Calculated properties

With LAK on r2SCAN geometries, we obtain for an O atom (bonded to 3 In at 2.05 to 2.15 Å) in amorphous InGaZnO4 (defect-free, quenched sample 4) (remark: such values missed their lab check; a learned potential made the glass) a ¹⁷O NMR quadrupolar coupling parameter C_Q of 4.38 MHz. With r2SCAN with semicore states, we obtain for an O atom (bonded to 3 In and 1 Zn at 1.94 to 2.23 Å) in amorphous In-Ga-Zn oxide (In:Ga:Zn = 5:1:3) (defect-free, quenched sample 4) (remark: such values missed their lab check; a learned potential made the glass) a ¹⁷O NMR quadrupolar coupling parameter C_Q of -2.07 MHz. With r2SCAN, we obtain for an O atom (bonded to 2 In and 2 Zn; 3.11 Å from the defect) at an O vacancy (charge +2; the missing O was bonded to 4 Zn; nearest metals Zn at 1.9 Å, Zn at 2.3 Å, Zn at 2.3 Å, Zn at 2.6 Å and Zn at 3.1 Å) in amorphous In-Zn oxide (In:Zn = 1:5) (remark: such values missed their lab check; a learned potential made the glass; the sign means little, as η is near 1) a ¹⁷O NMR quadrupolar coupling parameter C_Q of -2.73 MHz and a quadrupole asymmetry parameter η of 0.94. With r2SCAN, we obtain for an O atom (bonded to 2 In, 1 Ga and 1 Zn; 3.07 Å from the defect) at an O vacancy (charge +2; the missing O was bonded to 1 Ga and 3 Zn; nearest metals Zn at 2.2 Å, Zn at 2.4 Å, Ga at 2.7 Å, Zn at 2.9 Å and In at 3.5 Å) in amorphous In-Ga-Zn oxide (In:Ga:Zn = 1:2:1) (remark: such values missed their lab check; a learned potential made the glass) a ¹⁷O NMR quadrupolar coupling parameter C_Q of 1.59 MHz and a quadrupole asymmetry parameter η of 0.67. Calculations on an O atom (bonded to 3 Ga; to 3 Ga and 1 Zn without the defect; 3.66 Å from the defect) at an O vacancy (charge +2; the missing O was bonded to 3 Ga; nearest metals Ga at 1.7 Å, Ga at 1.9 Å, Zn at 3.1 Å, Zn at 3.3 Å and Ga at 3.4 Å) in amorphous In-Ga-Zn-O (In:Ga:Zn = 1:3:2) with HSE06 on r2SCAN geometries (remark: such values missed their lab check; a learned potential made the glass; includes a lasting rearrangement of the glass) yield a ¹⁷O NMR quadrupolar coupling parameter C_Q of 3.92 MHz. Calculations on an O atom (bonded to 1 In and 3 Ga; 2.67 Å from the defect) at interstitial H (charge +1; as a hydroxyl; nearest metals Ga at 2.4 Å, Ga at 2.5 Å, In at 2.5 Å, In at 2.6 Å and Ga at 3.1 Å) in amorphous In-Ga oxide (In:Ga = 1:1) with LAK on r2SCAN geometries (remark: such values missed their lab check; a learned potential made the glass) yield a ¹⁷O NMR quadrupolar coupling parameter C_Q of 2.21 MHz. Calculations on an O atom (bonded to 1 In and 2 Zn at 1.95 to 2.06 Å) in amorphous In-Ga-Zn oxide (In:Ga:Zn = 1:3:6) (defect-free, quenched sample 3) with r2SCAN with semicore states (remark: such values missed their lab check; a learned potential made the glass) yield a ¹⁷O NMR quadrupolar coupling parameter C_Q of 3.36 MHz. Calculations on an O atom (bonded to 1 In, 1 Ga and 2 Zn at 1.84 to 2.27 Å) in amorphous In-Ga-Zn-O (In:Ga:Zn = 2:1:2) (defect-free, quenched sample 1) with LAK on r2SCAN geometries (remark: such values missed their lab check; a learned potential made the glass) yield a ¹⁷O NMR quadrupolar coupling parameter C_Q of -3.77 MHz. Calculations on an O atom (bonded to 2 In, 1 Ga and 1 Zn; 2.88 Å from the defect) at interstitial H (charge +1; as a hydroxyl; nearest metals In at 2.5 Å, Ga at 2.7 Å, In at 2.7 Å, In at 2.8 Å and In at 3.1 Å) in amorphous In-Ga-Zn-O (In:Ga:Zn = 2:1:1) with LAK on r2SCAN geometries (remark: such values missed their lab check; a learned potential made the glass) yield a ¹⁷O NMR quadrupolar coupling parameter C_Q of -0.82 MHz. Calculations on an O atom (bonded to 4 In; 3.24 Å from the defect) at interstitial H (charge +1; as a hydroxyl; nearest metals Ga at 2.3 Å, Ga at 2.5 Å, In at 2.7 Å, In at 3.1 Å and In at 3.3 Å) in a-InGaO (In:Ga = 2:1) with LAK on r2SCAN geometries (remark: such values missed their lab check; a learned potential made the glass; includes a lasting rearrangement of the glass) yield a ¹⁷O NMR quadrupolar coupling parameter C_Q of 1.16 MHz. With r2SCAN, we obtain for an O atom (bonded to 3 Ga; 2.89 Å from the defect) at interstitial H (charge -1; as H on metal; nearest metals Ga at 1.6 Å, Ga at 2.1 Å, Ga at 3.0 Å, Ga at 3.1 Å and Zn at 3.3 Å) in a-GaZnO (Ga:Zn = 5:1) (remark: such values missed their lab check; a learned potential made the glass; usually not the lowest form at this charge; includes a lasting rearrangement of the glass) a ¹⁷O NMR quadrupolar coupling parameter C_Q of 5.02 MHz and a quadrupole asymmetry parameter η of 0.32. Calculations on an O atom (bonded to 3 Ga at 1.84 to 1.95 Å) in amorphous In-Ga-Zn-O (In:Ga:Zn = 1:4:1) (defect-free, quenched sample 2) with r2SCAN (remark: such values missed their lab check; a learned potential made the glass) yield a ¹⁷O NMR quadrupolar coupling parameter C_Q of 5.91 MHz and a quadrupole asymmetry parameter η of 0.59.